First-principles data

HSE06 ΔSCF on r2SCAN geometries run on non-crystalline In–Ga–Zn oxide with [In]:[Ga]:[Zn] = 1:2:1, Ga atom (neighbours O at 1.83, 1.85, 1.87 and 1.87 Å; nearest metal Zn at 2.87 Å; 2.39 Å from the defect) at interstitial H (charge +1; as a hydroxyl; nearest metals Ga at 2.4 Å, Zn at 2.7 Å, In at 2.7 Å, Ga at 2.8 Å and In at 3.0 Å) (remark: not checked against measurements; a learned potential made the glass; without the cell's charged background, about 0.2 eV higher per unit of positive charge) finished: core-level Ga 2p binding-energy shift (relative to its element's mean in the defect-free film) = 0.86 eV
rev-vdW-DF2//r2SCAN+rVV10 run on SiMe3F adsorbed on amorphous SiO2 with 4.1 OH per nm², adsorbed without dissociation, 0.69/nm² (remark: the same calculation in r2SCAN+rVV10 missed its lab check; one small patch, and a learned potential made the glass; the surface is metastable, as it has a lower form) finished: adsorption energy (negative if bound) = -0.81 eV
r2SCAN+rVV10 run on a shorted capacitor of polar (Pca21) HfO2 (111) between N-ended MoN(0001) electrodes, 6 cation planes thick, NiAs-type MoN strained to fit the film, abrupt single-domain model, polarization counted from cubic fluorite, planes counted from the interface that the polarization points away from (remark: not checked against measurements; the electrode is strained by up to 5.9%; an electrode reconstructed) finished: mean cation Bader charge in cation plane 1 = 2.65 e, mean cation Bader charge in cation plane 2 = 2.66 e, mean cation Bader charge in cation plane 3 = 2.66 e, mean cation Bader charge in cation plane 4 = 2.66 e, mean cation Bader charge in cation plane 5 = 2.66 e, mean cation Bader charge in cation plane 6 = 2.63 e
rev-vdW-DF2 run on reaction Al(CH3CH(CH2)CH3)2(CH3)* → Al(CH3CH(CH2)CH3)(CH3)* + CH3CH(CH2)CH3* on Al-terminated Al3Ti(110) (remark: this method missed its lab check) finished: activation barrier from the adsorbed reactant = 0.28 eV, energy of the transition state relative to the gas-phase reactant = -0.77 eV
r2SCAN on HSE06 geometries run on wurtzite GaN [P63mc], Al on Ga's site next to a vacancy of Ga, charge -1, spin 1, about C1 symmetry, nucleus: N with 3 Ga at 1.92 to 1.93 Å, with the most spin, mean of 2 alike (remark: in a test radical the isotropic part was over 25% off the all-electron value) finished: isotropic ¹⁴N hyperfine coupling a = 29.8 MHz, axial ¹⁴N hyperfine coupling b (A∥ = a + 2b) = 18.0 MHz
r2SCAN+rVV10 run on rearranged OH-terminated amorphous Al2O3 after adsorption of 5.4 HF/nm², surface area of 1.11 nm² per cell (remark: a rebuilt layer, which a real surface needn't reach; one patch of a glass that a learned potential made) finished: mean Bader charge (added H bonded to 1 O) = 0.64 e, mean H-O bond length (added H bonded to 1 O) = 0.983 Å
harmonic transition-state theory on rev-vdW-DF2 run on dissociation of adsorbed AlBr2 into adsorbed AlBr and Br on Mo(111) (remark: this method missed its lab check on barriers) finished: log10 of the forward rate constant in s⁻¹ (200 °C) = 11.4, log10 of the forward rate constant in s⁻¹ (300 °C) = 11.5, log10 of the forward rate constant in s⁻¹ (400 °C) = 11.6, log10 of the backward rate constant in s⁻¹ (300 °C, per site at unit coverages) = 7.2
rev-vdW-DF2//r2SCAN+rVV10 run on clean Ru(0001) surface, reaction [C2F3O2]* + Ru(EtCp)2 → EtCp* + [C2F3O2]Ru(EtCp)* (Ru(EtCp)2 = bis(ethylcyclopentadienyl)ruthenium) at a full inhibitor layer of CF3COOH (bound by CF3COOH → C2O2F3* + ½ H2; 6.3 per nm²), A = 1.57 nm² per cell (remark: not checked against measurements; a structure isn't fully relaxed; a surface atom is drawn up, over an unknown barrier; from a constrained structure, not a true saddle; its electronic state is in doubt) finished: transition-state energy (relative to the separated reactants) = 9.34 eV, activation barrier (from the adsorbed state) = 10.07 eV
HSE06 on r2SCAN geometries run on strontium titanium oxide [Pm-3m], cubic perovskite, (110)[1-10] shear, remaining stress components relaxed (remark: the same calculation in r2SCAN missed its lab check; in r2SCAN the structure is unstable, or nearly so, even before it's strained; earlier instabilities weren't tested) finished: ideal shear strength (estimated at r2SCAN's peak strain) = 22.8 GPa
r²SCAN run on amorphous oxide of In and Ga in the atomic ratio 1:5, Ga atom (bonded to 5 O; 3.51 Å from the defect) at an O vacancy holding one H (charge -1; as H on metal; the missing O was bonded to 1 In and 3 Ga; nearest metals Ga at 1.5 Å, Ga at 2.1 Å, Ga at 2.1 Å, In at 2.3 Å and In at 3.5 Å) (remark: not checked against measurements; a learned potential made the glass; metals trap two of the electrons, and in HSE06 such forms are almost never as stable as charge +1; without the cell's charged background, about 0.2 eV higher per unit of positive charge; with the core hole its sign may differ) finished: initial-state Ga 1s binding-energy shift (relative to its element's mean in the defect-free film) = 0.01 eV, initial-state Ga 1s binding-energy shift (relative to the same atom without the defect) = -0.12 eV
optB88-vdW//rev-vdW-DF2 run on Al(CH3)2Cl* → Al(CH3)Cl* + CH3* on Al-terminated θ-CuAl2(001) (remark: this method puts whole depositions too far uphill) finished: reaction energy (each species adsorbed separately) = -0.15 eV
r²SCAN run on a-InGaZnO4 (cooling rate 3 K/ps), interstitial H (charge 0; as H on metal; nearest metals Zn at 1.8 Å, Zn at 2.1 Å, In at 2.6 Å, Zn at 2.8 Å and In at 3.1 Å) (remark: not checked against measurements; a learned potential made the glass; the structure isn't a minimum in HSE06; this form is never the stable one in HSE06) finished: standard deviation of the whole ESR pattern from In, Ga and H hyperfine splittings = 20.5 mT, standard deviation of the whole ESR pattern from In, Ga and H hyperfine splittings (without the nucleus that adds most) = 8.1 mT, participation ratio of the spin (as a share of a cell of about 170 atoms) = 0.033
HSE06 on r2SCAN geometries run on amorphous In-Ga-Zn oxide (In:Ga:Zn = 5:1:6), O atom (bonded to 3 In; to 2 In and 1 Zn without the defect; 2.71 Å from the defect) at interstitial H (charge -1; as H on metal; nearest metals Zn at 1.6 Å, In at 2.0 Å, Zn at 3.0 Å, Ga at 3.1 Å and Zn at 3.2 Å) (remark: such values missed their lab check; a learned potential made the glass; usually not the lowest form at this charge) finished: quadrupole coupling C_Q of ¹⁷O = 2.99 MHz
HSE06-D3(BJ)//r2SCAN+rVV10 run on mono-H-terminated Si(100)-(2×1) (one H bonded to each dimer atom), etch step (*Si)2Si(OH)2 + HF(g) → (*Si)SiF(OH)2 + *SiH (HF breaking the Si-Si back bond; once the site has reacted with 1 H2O), surface area of 1.18 nm² per cell (remark: not checked against measurements) finished: adsorption energy before reaction (negative if bound) = -0.39 eV, reaction energy (from the separated reactants to the product) = -1.08 eV
r²SCAN run on non-crystalline In–Ga–Zn oxide with [In]:[Ga]:[Zn] = 10:1:1, O atom (bonded to 3 In at 2.08 to 2.15 Å), sample 1, generated by quenching, no defect introduced (remark: such values missed their lab check; a learned potential made the glass) finished: quadrupole coupling C_Q of ¹⁷O = 3.49 MHz, field-gradient asymmetry η = 0.27
RPBE on r2SCAN geometries run on Os [P63/mmc], Co migration by the vacancy mechanism, on Os's site, paired with a vacancy of Os (remark: not checked against measurements) finished: migration barrier (within the (001) plane) = 2.67 eV, upper bound on the migration barrier (in all three dimensions) = 2.79 eV, top of the highest hop in which the guest moves (above the lowest guest-vacancy pair) = 1.89 eV, solute-vacancy binding energy (positive if they attract) = 0.13 eV